- ZrSiC<sub>2</sub> [P3m1]: GGA-PBEsol volume 13.2 Å³ per atom
- FeB-type ZrSi, neutral v<sub>Si</sub>, in the zirconium-rich limit, using a cell of 32 atoms: LAK (remark: doubtful: it includes the strain energy of another functional's geometry) defect formation energy 0.82 eV